First-principles data

Sn₉Ga₆Ba₂Sb₂ in #216 was studied in HSE06, where its calculated smallest direct band-gap energy Eg,dir equals 0.94 eV. V₈HfLu₇O₂₄ in #6 was studied in r2SCAN, where its theoretical density equals 8.41 g/cc, its energy relative to competing phases equals 15 meV atom⁻¹, its cohesive energy Ec equals 6.80 eV atom⁻¹ and its total DOS at the Fermi energy equals 0.16 per eV per atom. the (21-30) MoO₃ surface in #176 was studied in r2SCAN, where its γ_surf equals 0.34 J m-2. The (010) surface of Pt4Si in Cmmm was studied in LDA, where its γ_surf equals 1.96 J m-2. Mo₂ZnO₄ in #57 was studied in r2SCAN+U, where its average volume per atom equals 12.3 Å3/atom. Within r2SCAN+rVV10, ZnLaCsTe₃ in #63 is found to have a rigidity modulus of 11 GPa and a Young's modulus of 27 GPa. LaKGeO₄ in #62 was studied in HSE06, where its calculated band gap equals 5.36 eV. TcAs in #198 was studied in r2SCAN, where its heat of formation equals -0.22 eV atom⁻¹.